Calculated properties

[r²SCAN+rVV10] BiO5Ru (R-3c): formation energy = -0.79 eV/atom
[r²SCAN] Au2O5Ru (Pmmm): largest atomic moment = 0.75 μB, magnetisation = 0.00 T, size of the spin polarisation at Fermi level = 0.00 %, lead of parallel spins over the best other order = -62 meV per magnetic atom
[r²SCAN] N4TiZr2 (Pnma): density = 5.98 g/cm³, energy above competing phases = 121 meV/atom, cohesive energy = 6.68 eV/atom
[r²SCAN] B10Cr4Ti (P-6m2): net magnetic moment = 0.00 μB/atom
[r²SCAN+U+rVV10] Br3Mo (Fddd): largest altermagnetic splitting = 0.23 eV, mean altermagnetic splitting = 0.041 eV, lead of the best altermagnetic order over the best other = 1.2 meV per magnetic atom
[r²SCAN+rVV10] 1T-VSe2 (P-3m1) (remark: the magnetic order is undecided): largest atomic moment = 1.23 μB, magnetisation = 0.20 T, size of the spin polarisation at Fermi level = 82 %, lead of parallel spins over the best other order = 3 meV per magnetic atom
[r²SCAN+rVV10] CPt3Te (R-3): net magnetic moment = 0.00 μB/atom
[HSE] CrSeBr (F-43m): theoretical band gap = 2.08 eV
[r²SCAN+U] Ni2O4Sn (Fd-3m): volume = 11.2 Å³/atom
[r²SCAN] N5WY3 (P-43m): formation energy = -1.37 eV/atom
[r²SCAN] (110)-oriented Mn3Nb12Sn surface (Fm-3): surface energy = 2.55 J/m2
[r²SCAN+U] CoO (P4_2/mnm): spin polarisation of a current along its best direction = 0.00 %, largest altermagnetic splitting = 0.00 eV, mean altermagnetic splitting = 0.000 eV, lead of the best altermagnetic order over the best other = -17.3 meV per magnetic atom
[r²SCAN+U] NbNi3O6 (P2_1/c): largest atomic moment = 1.66 μB, magnetisation = 0.00 T, lead of parallel spins over the best other order = -40 meV per magnetic atom
[PBE0] Ag2CuF6 (P2_1/c): volume = 13.8 Å³/atom
[r²SCAN] Ti6MnGe (Pm-3): formation energy = -0.24 eV/atom
[r²SCAN] LuFeSi2 (Cmcm): shear modulus = 65 GPa, Young's modulus = 167 GPa